| crystal | space group | case | functional | calculated widest gap near the Fermi level [eV] | calculated gap between filled and empty levels [eV] |
|---|---|---|---|---|---|
| magnesium sulfate | Pmn2₁ | V_O (q = 0) center (site 1 of 3), 24-atom cell | PBEsol+D3(BJ) | 5.412 | 5.412 |
| BaSr₂MoN₄ | Pmn2₁ | - | DFT (PBEsol) | 2.169 | 2.169 |
| MgHg₃Zn₂S₆ | Cm | - | GW (G0W0 from r2SCAN) | 1.500 | 1.500 |
| ScAlTa₂O₈ | P2/m | V_O (q = 0) center (next to 1 Al and 2 Ta), 24-atom cell | GW (G0W0 from r2SCAN) | 2.080 | 1.517 |